Calculated properties

When hexagonal La<sub>3</sub>CrAl<sub>3</sub>Ge<sub>2</sub> (space group P-62m) is calculated with PBEsol+DMFT, the maximum dynamically screened moment of a d shell in the paramagnetic state is 3.441 μ_B and the largest equal-time local magnetic moment of any d shell is 3.687 μ_B.